formula; system; method; remark; ΔΦB for electrons (P away from electrode − P toward electrode) [eV]; effective screening length of the metal–ferroelectric interface [Å]
ferroelectric Pca2_1 Hf0.5Zr0.5O2(001) film sandwiched between W(110) electrodes under short-circuit conditions; 8 cation planes thick, ordered alloy, bcc W strained to fit the film, single domain, polarization counted from cubic fluorite, with Si in place of all the outermost cations at its top interface, at the bottom electrode; r2SCAN+rVV10; "this method missed its lab check; an interface reacted; includes any change in the interface's bonding"; -0.57; -0.046